Calculated properties

α-C₃Mg₂ (external pressure of 3 GPa) was studied in DFT-PBEsol, where its computed band gap equals 1.54 eV.

Within DFT-HSE06, Mg2CdZnTe4 (space group Cm) is found to have a computed band gap of 2.37 eV.

Within r2SCAN+D3(BJ), alpha-F₂Kr (space group I4/mmm) (external pressure of 2 GPa) is found to have a computed band gap of 3.22 eV.

Al₂AsP (space group I4̄2d) was studied in mBJ, where its computed band gap equals 2.26 eV.

Within r2SCAN+rVV10, In₂N₇Sc₅ (space group C2/m) (C2/m-type order, 33% pairs of dissimilar atoms) is found to have a computed band gap of 1.03 eV.

Within r2SCAN+rVV10, S₃Sc₄ (space group R3̄m) is found to have a computed band gap of 0.00 eV.

Within DFT-PBEsol, Pb4MgSeTe4 (space group I4/mmm) is found to have a computed band gap of 0.80 eV.

In₄S₂SeTe (space group P1) was studied in rev-vdW-DF2, where its computed band gap equals 0.39 eV.

Within DFT (LDA), Ba₃O₈Sn₂Sr (space group Amm2) is found to have a computed band gap of 2.62 eV.

Within rev-vdW-DF2, F₃P (space group Ama2) is found to have a computed band gap of 5.67 eV.

HI₂Nd (space group R3m) was studied in LDA (VWN) (remark: not the ground state), where its computed band gap equals 0.00 eV.

Within evGW@r2SCAN, Hf₂LiO₆Sc (space group R3) is found to have a computed band gap of 7.82 eV.

SnPtS4 (space group Imma) was studied in PBE0, where its computed band gap equals 2.36 eV.

Within DFT (LDA), Co₄In₃SbSn₂ (space group P3m1) is found to have a computed band gap of 0.00 eV.

WRhNiAg (space group P4mm) was studied in HSE12s, where its computed band gap equals 0.00 eV.

InSbSeTe₂ (space group R3m) was studied in DFT-HSE06, where its computed band gap equals 0.52 eV.

Br₂Cd (space group I4̄2d) was studied in GW (G0W0 from r2SCAN), where its computed band gap equals 4.81 eV. When Br2Cd (R-3m) is measured, the band gap is 4.5 eV.

CdMgS₂ (space group P3m1) (biaxial ε∥ = -1%, (101̄0) plane) was studied in DFT-PBEsol, where its computed band gap equals 1.87 eV.

Within DFT-HSE06, Mo3Co2NiSi3 (space group P3m1) (-2% uniaxial strain along [1-100]) is found to have a computed band gap of 0.00 eV.

Within DFT-r2SCAN, Li2MgSi (space group F-43m) (remark: doubtful) is found to have a computed band gap of 0.39 eV.

Hf5Te4 (space group I4/m) (+1% biaxial strain in the (001) plane) was studied in DFT-r2SCAN, where its computed band gap equals 0.00 eV.

HfMo₅ (space group Cmmm) was studied in vdW-DF3-opt1, where its computed band gap equals 0.00 eV.

ILa₂O₄Yb (space group P4/mmm) (biaxial ε∥ = +1%, (001) plane) was studied in DFT-HSE06 (remark: 4f levels left out), where its computed band gap equals 3.94 eV.

Within TM, C₆H₆N₂O₄S (space group Cc) (external pressure of 1.5 GPa) is found to have a computed band gap of 2.76 eV.